Computed values

Calculations on t-PbTiO3(001) (space group P4mm) between Ni-terminated NiAl(001) electrodes in short circuit (17 cation planes thick, ending in PbO, CsCl-type NiAl strained to fit the film, abrupt single-domain model, at the interface that the polarization points toward) with r²SCAN+rVV10 (remark: not checked against measurements) yield an areal density of contacts between lead in the film and nickel in the electrode of 6.6 per nm², a shortest contact distance between film Pb and electrode Ni atoms of 2.51 Å and a mean contact distance d(Pb_film–Ni_electrode) of 2.51 Å.